First-principles data

Crystal  Space group  Case  Method  Remark  ω_max(Γ) [1/cm]
L10 CuAu  P4/mmm  under uniaxial strain of +2% in the [110] direction  PET-OMat-S (machine-learned potential)  without LO-TO splitting  186
triclinic H₃F₂  P1  at a pressure of 3 GPa  rVV10  without LO-TO splitting  4365
tetragonal GaV₂  I4/mmm  -  PBEsol  without LO-TO splitting  269
orthorhombic PdSe₂F  C222₁  under uniaxial strain of +2% in the [100] direction  PBEsol  without LO-TO splitting  316
tetragonal SnAuCo  I4/mmm  -  r2SCAN  without LO-TO splitting  220
Pb2FeNbO6  P4/mmm  -  PBEsol  doubtful; without LO-TO splitting  595
Ti4PtLi  P4/mmm  -  PET-OMat-S (machine-learned potential)  without LO-TO splitting  379
monoclinic SnCl₂ (tin dichloride)  C2/m  biaxial ε∥ = -1.2%, (100) plane  LDA  without LO-TO splitting  238
rhombohedral InAlPdBa  R3m  with the lattice vectors of BaPdZnIn  HSE06  without LO-TO splitting  250
tetragonal InPd₂Pt  P4/mmm  -  HSE06  without LO-TO splitting  193
hexagonal RbCdCl₃ (rubidium cadmium trichloride)  P6₃/mmc  biaxial ε∥ = +0.75%, (101̄0) plane  PBEsol  without LO-TO splitting  256
cubic AlGaCu  F4̄3m  -  vdW-DF3-opt2  without LO-TO splitting  259